At the PBEsol level, Ni9Fe2Si (P4/mmm, #123) shows a density of states N(E) averaged over approximately EF ± 0.4 eV of 0.857 states/eV per atom, a DOS spin polarization near EF of -40.57 %, a largest local magnetic moment (spin contribution) of 2.834 μB, a MAE (positive for easy axis) of 0.015 meV atom⁻¹, a Ku of 0.228 MJ/m³ and an orbital part of the moment on the most strongly magnetic element of 0.053 μB. At the PBEsol level, Fe3Co2Pt6Ni (Amm2) (at 4.5 GPa) shows a density of states N(E) averaged over approximately EF ± 0.4 eV of 1.018 states/eV per atom, a DOS spin polarization near EF of -38.31 % and a largest local magnetic moment (spin contribution) of 2.917 μB. At the MVS level, Sn2AuNi3 (P63/mmc, #194) (+1.5% biaxial strain in (0001), no Poisson relaxation) shows a density of states N(E) averaged over approximately EF ± 0.4 eV of 0.528 states/eV per atom. At the PBEsol level, Rh2Ru3Sc6 (Immm, #71) shows a density of states N(E) averaged over approximately EF ± 0.4 eV of 0.571 states/eV per atom. At the MVS level, W2Ca3N6 (I4/mmm, #139) ((001) in-plane biaxial strain of -1%) shows a density of states N(E) averaged over approximately EF ± 0.4 eV of 0.077 states/eV per atom. At the PBEsol level, Ag2GeSSe2 (Cmc21, #36) ((001) in-plane biaxial strain of -1.2%) shows a density of states N(E) averaged over approximately EF ± 0.4 eV of 0.100 states/eV per atom, an energy relative to the unstrained structure of 1.909 meV atom⁻¹ and a mean biaxial stress (tension positive) of -1.027 GPa. At the LDA level, ZrHfN2 (C2/m, #12) shows a density of states N(E) averaged over approximately EF ± 0.4 eV of 0.298 states/eV per atom. At the PBEsol level, Au2Co2Ti3Hf (Cm, #8) (under an applied pressure of 15 GPa) (remark: doubtful: it relaxed to a cell whose proportions differ from the given one's by over 8%) shows a density of states N(E) averaged over approximately EF ± 0.4 eV of 0.855 states/eV per atom. According to LDA, MnIrO4 (Pmc21) has a density of states N(E) averaged over approximately EF ± 0.4 eV of 0.551 states/eV per atom and a largest local magnetic moment (spin contribution) of 2.749 μB. According to LDA, Ag2CoSb8 (P-1, #2) has a density of states N(E) averaged over approximately EF ± 0.4 eV of 0.478 states/eV per atom. At the r²SCAN level, tetragonal Mo5Si3 (I4/mcm) (+0.75% uniaxial strain along [110]) shows a density of states N(E) averaged over approximately EF ± 0.4 eV of 0.610 states/eV per atom, an energy relative to the unstrained structure of 0.895 meV atom⁻¹ and a uniaxial stress (tension positive) of 2.801 GPa. According to LAK, Ag3FeF7 (Cmmm, #65) has a density of states N(E) averaged over approximately EF ± 0.4 eV of 0.340 states/eV per atom, a DOS spin polarization near EF of 61.37 % and a largest local magnetic moment (spin contribution) of 4.285 μB. At the r²SCAN level, Ga12Ni3CuNb8 (R-3m, #166) shows a density of states N(E) averaged over approximately EF ± 0.4 eV of 0.431 states/eV per atom. At the AM05 level, MoTaN2 (P-3m1, #164) shows a density of states N(E) averaged over approximately EF ± 0.4 eV of 0.371 states/eV per atom. At the PBEsol level, Co9WTa2 (R3m, #160) ((10-10) in-plane biaxial strain of +0.5%) shows a density of states N(E) averaged over approximately EF ± 0.4 eV of 0.984 states/eV per atom, an energy relative to the unstrained structure of 0.913 meV atom⁻¹ and a mean biaxial stress (tension positive) of 2.671 GPa. According to BEEF-vdW, Sc8AsP3Sb4 (I4/mmm, #139) has a density of states N(E) averaged over approximately EF ± 0.4 eV of 0.161 states/eV per atom.